{"formula": "Ra9Hg2Se9", "sg": "Cmcm", "xc": "r²SCAN+rVV10", "bulk modulus [GPa]": 36}
{"formula": "LiVW3S8", "sg": "P63/mmc", "xc": "DFT-r2SCAN", "bulk modulus [GPa]": 53}
{"formula": "K6SeS2", "sg": "Immm", "xc": "DFT-r2SCAN", "bulk modulus [GPa]": 19}
{"formula": "Ta3Mn3N", "sg": "I4_1md", "xc": "DFT-r2SCAN", "bulk modulus [GPa]": 168}